According to r²SCAN, Mn4Fe3S7 in Pmmn, #59 has an energy of formation of -0.76 eV per atom.

At the r²SCAN level, KNiO2 in C2/m shows an energy of formation of -1.26 eV per atom.

At the r2SCAN+rVV10 level, MgZrSnO4 in P-1 shows an energy of formation of -2.75 eV per atom.

At the r²SCAN level, Er2MoO5 in C2/m, #12 shows an energy of formation of -3.31 eV per atom.